Simulation summary

compound, system, theory, result
gaseous MoClBr3⁻, "quartet, anion of: tribromochloromolybdenum", ωB97X-D3(BJ), ZPE correction 0.090 eV; lowest harmonic vibrational frequency 31 1/cm; maximum harmonic wavenumber ν̃_max 386 1/cm
gaseous PdCp(NH2)⁺, "doublet, cation of: amido(cyclopentadienyl)palladium", ωB97X-D3(BJ), ZPE correction 2.961 eV
gaseous VOF3⁺, "doublet, cation of: trifluorooxovanadium", ωB97X-D3(BJ), ZPE correction 0.281 eV; lowest harmonic vibrational frequency 36 1/cm; maximum harmonic wavenumber ν̃_max 948 1/cm
gaseous TaI2⁺, "triplet, cation of: tantalum diiodide", ωB97X-D3(BJ), ZPE correction 0.035 eV
gaseous Mg(thd)2, "name: bis(2,2,6,6-tetramethyl-3,5-heptanedionato)magnesium", ωB97X-D3(BJ), ZPE correction 15.504 eV
gaseous Zn(OH)(acac)⁺, "doublet, cation of: (acetylacetonato)(hydroxo)zinc", ωB97X-D3(BJ), ZPE correction 3.385 eV
gaseous In(vinyl)3⁺, "doublet, cation of: trivinylindium", ωB97X-D3(BJ), ZPE correction 3.349 eV
gaseous Ti(OiPr)3⁻, "singlet, anion of: triisopropoxotitanium", ωB97X-D3(BJ), ZPE correction 7.974 eV
gaseous RuH2(PF3)3, name: dihydridotris(trifluorophosphine)ruthenium, ωB97X-D3(BJ), ZPE correction 1.327 eV
gaseous GeH2(PH3), name: dihydrido(phosphine)germanium, ωB97X-D3(BJ), ZPE correction 1.124 eV; lowest harmonic vibrational frequency 166 1/cm; maximum harmonic wavenumber ν̃_max 2522 1/cm
gaseous (CH2SiH3)2, "name: 1,4-disilabutane", ωB97X-D3(BJ), ZPE correction 2.888 eV
gaseous FeI⁻, "quintet, anion of: iron monoiodide", ωB97X-D3(BJ), ZPE correction 0.011 eV; vibrational frequency (harmonic) 177 1/cm